## Sc3InN4 (P21/m), (010) surface, 6.5 Å film
DFT-PBE results
ionization potential: 4.1 eV

## NiPS3 (C2/m), neutral S vacancy (site 2 of 2), 30-atom cell
HSEsol results
calculated energy of the lowest unoccupied state relative to the highest occupied state: 1.932 eV
net spin magnetic moment per cell: 0.000 μB
largest on-site spin moment: 1.531 μB

## monoclinic ordered Sc0.75Al0.25N (C2/m), (010)-oriented surface, 6.2 Å slab
HSEsol results
calculated smallest direct gap: 2.301 eV

## monoclinic In4Ga2TeSe5 (Cm), sheet, layer number N = 1
optB88-vdW results
E_f: -0.5 eV per atom

## CuPt-ordered GaP0.5As0.5, (11-20)-oriented surface, 7.8 Å slab
WC results
E_surf: 0.7 J m-2

## rhombohedral ordered Hf0.2Zr0.8N (R-3m), tin atom occupying a zirconium lattice site (SnZr) (site 1 of 2), x_Sn = 8.33%
DFT-PBE results
near-Fermi-level density of states (DOS, window half-width ≈ 0.4 eV): 0.311 states/eV per atom

## rutile GeO2 (P42/mnm), (100) surface, 4.4 Å film
DFT-r2SCAN results
CBM depth below vacuum: 5.6 eV

## Ga2AlSb3 (P3m1)
r2SCAN+D4 results
calculated max. energy gap near EF: 0.572 eV
calculated energy of the lowest unoccupied state relative to the highest occupied state: 0.572 eV